We ran r2SCAN+U on FeCo2F6 in P42/mnm and found that its theoretical E_g is 2.63 eV.
When PtRaH3 in C2/c is calculated with HSE06, the theoretical E_g is 0.00 eV.
We ran HSE06 on ZrS3 in Cmcm and found that its theoretical E_g is 1.82 eV. When ZrS3 (ZrSe3 type, P21/m) is measured, the optical gap is 2.2 eV (optical absorption).
We ran HSE06 on RbTlI2 in P4/mmm and found that its theoretical E_g is 2.61 eV.